Formula, Symmetry, Functional, Remark, Highest-frequency Γ mode without LO–TO splitting [cm⁻¹]
MnFeBi, P-62m, PET-OMat-S (machine-learned potential), without LO-TO splitting, 209